Computed values

Q: What does the RPA on formation and cohesion (on r²SCAN's orbitals) give for La5Rh3Se2 (space group Cmmm)?
A: The ACFDT-RPA formation energy is -1.12 eV per atom.

Q: What does r²SCAN+U give for CaMnFe4O8 (space group R3m)?
A: The maximum atomic magnetic moment μ_max is 4.05 μB, the μ0M is 0.00 T and the energy by which FM order is favored over the best competing order is -132 meV per magnetic atom.